- USnS (space group P4/nmm, No. 129): HSEsol net magnetic moment μ 0.74 μ_B/atom
- Ta2Ir5Mn (space group Amm2, No. 38): DFT-PBEsol V/N 14.4 Å^3/atom
- CaAgAs2 (space group P4/nmm): PET-MAD-S 1.6 (machine-learned potential) (remark: doubtful: it relaxed to a cell whose proportions differ from the given one's by over 8%) formation energy -0.57 eV/atom
- HfTaSi4C6 (space group Cm, No. 8): DFT-r2SCAN V/N 11.8 Å^3/atom
- C6H8O4 (space group P1, No. 1), +3.6% biaxial strain parallel to (010), zero out-of-plane strain: HSE06+D3 calculated direct band gap 5.181 eV
- ZnSbAs (space group P2_13, No. 198), at a pressure of 1 GPa: DFT-r2SCAN V/N 21.9 Å^3/atom
- Ga3AlPAs3 (space group Pmm2): DFT-PBEsol V/N 22.1 Å^3/atom
- Y2OsNiGe4 (space group Amm2, No. 38): DFT-HSE06 Debye temperature Θ_D from the average sound velocity 202.5 K